DFT results

| Formula | Symmetry | System | Functional | Remark | Result |
|---|---|---|---|---|---|
| SiH$_{2}$Si⁻ formation by electron attachment to gas-phase Si$_{2}$H$_{3}$ with loss of a neutral hydrogen atom | - | parent molecule: disilenyl radical | CCSD(T)//ωB97X-D3(BJ) | not checked against measurements | thermochemical threshold at 0 K 0.87 eV |
| clean Si(001)-2×1, calculated in a cell of four dimers | - | reaction Si2H6(g) → SiH3* + SiH3* (dissociative adsorption; the two halves go to facing atoms of two dimer rows) at whichever two nearby dimer atoms give the lowest path (bare Si and bare Si), lateral cell area of 1.18 nm² | transition-state theory on r²SCAN+rVV10 | this method missed its lab check on barriers; a spin crossing wasn't calculated; a state with two lone dangling bonds may have a lower, spin-polarized form | log10[k(800 °C)/s⁻¹], starting from the adsorbed state 10.2; log10[k(1000 °C)/s⁻¹], starting from the adsorbed state 10.5 |
| isolated F⁰–Sc⁰ atom pair | - | zero of energy at infinitely separated atoms, lowest electronic state obtained | scalar-relativistic Hartree-Fock | not checked against measurements | interaction energy at a separation of 0.125 Å 9536.0 eV; interaction energy at a separation of 0.15 Å 6987.7 eV; interaction energy at a separation of 0.2 Å 4053.2 eV; interaction energy at a separation of 0.25 Å 2530.2 eV; interaction energy at a separation of 0.3 Å 1684.8 eV; interaction energy at a separation of 0.35 Å 1186.1 eV |
| CHFBr + Br channel of gas-phase CHFBr$_{2}$ dissociation | - | - | ωB97M-V//ωB97X-D3(BJ) | not checked against measurements | 0 K bond dissociation energy 2.72 eV |
| hexafluoroacetylacetone (enol) adsorbed on fluorinated monoclinic HfO2(-111), with 18.3 F per nm² | - | undissociated, 0.76 molecules/nm² | ωB97M-V//r²SCAN+rVV10 | not checked against measurements; the surface is metastable, as it has a lower form; a bond of the surface opens | adsorption energy E$_{ads}$ (negative = exothermic) -0.98 eV |
| Nb$_{3}$Ga$_{2}$ | P4/mbm, tetragonal | r2SCAN-optimized geometry | GGA-PBEsol | - | product of bulk resistivity and electron mean free path for current along a, with constant mean free path 23.9 ×10⁻¹⁶ Ω m²; ρ₀λ product along c (constant mean free path approximation) 11.5 ×10⁻¹⁶ Ω m²; ρλ (constant λ, from direction-averaged σ) 17.6 ×10⁻¹⁶ Ω m² |
| added Sn atom in a-WN | - | starting positions at the largest voids, after relaxation, mean over sites | r²SCAN | not checked against measurements; a learned potential made the glass; the glass settled further at some sites | insertion energy relative to bulk Sn 1.91 eV |
| a-Si$_{3}$N$_{4}$ slab terminated by NH$_{2}$ (4.3 nm⁻²) and NH (4.3 nm⁻²) | - | MoO2Cl2 adsorbed on a full inhibitor layer of butylamine (bound by BuNH2 → C4H11N*; 1.7 per nm²), less one molecule per cell,, cell footprint 1.16 nm², gas pressure set to 10 Pa | transition-state theory on optB88-vdW//r²SCAN+rVV10 | not checked against measurements; one patch of a glass that a learned potential made; the slab has a lower form; with estimated vibrations | log10(equilibrium coverage) of the molecularly adsorbed species at 400 °C, as a fraction of sites and with reactions neglected -1.7 |
| gaseous [GaF3]2 | - | name: gallium trifluoride dimer | ωB97M-V//ωB97X-D3(BJ) | - | ΔE$_{relax}$ (cation, neutral geometry → cation geometry) -1.68 eV; energy of the relaxed, rearranged anion relative to the anion at the neutral geometry -1.40 eV |
| the aqueous cleavage of the Si-O bond of Si(C2H5)(OH)2-OSiH3 (a cluster model of a low-k film or a silane's monolayer) by water | - | 3 further explicit waters, in pure water, associative path | LC-ωPBE-D3(BJ)/SMD//B3LYP-D4 | this method missed its lab check | ΔG(separated reactants → reactant complex) at 25 °C 15.2 kJ mol⁻¹; Gibbs free energy of the intermediate (adduct) relative to the separated reactants at 25 °C 111.0 kJ mol⁻¹; relative Gibbs energy of the post-reaction complex (25 °C, separated reactants as zero) 30.7 kJ mol⁻¹ |
| gaseous Mo2O2Cl8 | - | from the crystal with space group P-1, 1 formula unit per primitive cell | rev-vdW-DF2 | - | molecular dipole moment 0.00 D; lowest harmonic vibrational wavenumber 50 cm-1; average Mo-O bond distance 1.668 angstrom; average Mo-Cl bond distance 2.449 angstrom |
| Al(CH$_{3}$)$_{2}$F adsorbed on F-precovered (13.0 nm⁻²) Al-terminated RuAl(100) | - | lateral cell area: 1.07 nm² | optB88-vdW//rev-vdW-DF2 | the same calculation in rev-vdW-DF2 missed its lab check on clean surfaces; the layer rearranges into a higher form than its reference, and a lower one may exist; an adsorbed state may be short-lived | E$_{ads}$ (negative if bound) 0.29 eV; ΔE$_{ads}$ relative to the clean surface (positive = weaker adsorption) 2.22 eV |
| Ta-doped Rh(110) (one substitutional Ta in the topmost layer) | - | - | rev-vdW-DF2 | this method missed its lab check on pure metals | substitution energy of Ta for Rh relative to bulk Ta and bulk Rh -1.72 eV; energy of segregation from the corresponding site 5.2 Å deep to this site (negative if favorable) 0.39 eV |
| AlSb | - | Mg dopant on an Al site (MgAl), charge state -1, free-carrier scattering neglected | PBEsol (partly with r²SCAN force constants) + T-matrix and Boltzmann transport | the same calculation in r2SCAN missed its lab check on dopants that give free carriers; the defect's scattering is probably a little low | κ$_{L}$ at 300 K with 1 × 10¹⁷ defects/cm³ 40.7 W/m-K; phononic thermal conductivity at 300 K with 1 × 10¹⁸ defects per cubic centimeter 40.4 W/m-K; lattice thermal conductivity κ$_{l}$ (300 K, 1e19 defects/cm³) 37.7 W/m-K; lattice thermal conductivity κ$_{L}$ (300 K, 1e20 defects/cm³) 26.3 W/m-K; κ$_{ph}$ (T = 300 K, n$_{def}$ = 1 × 10²¹ cm⁻³) 11.7 W/m-K |
| splitting of CoH(PF$_{2}$)(PF$_{3}$)* into CoH(PF$_{2}$)* + PF$_{3}$* on the mixed aluminum/cobalt-terminated CoAl(110) surface | - | - | rev-vdW-DF2 | this method missed its lab check; an earlier saddle may be higher | energy barrier for the surface reaction from the adsorbed initial state 0.71 eV |
| gas-phase dissociative ionization e⁻ + GeH2(NMe2)2 → GeH(NMe2)2⁺ + H + 2 e⁻ | - | - | ωB97M-V//ωB97X-D3(BJ) | not checked against measurements | thermochemical threshold at 0 K 9.25 eV |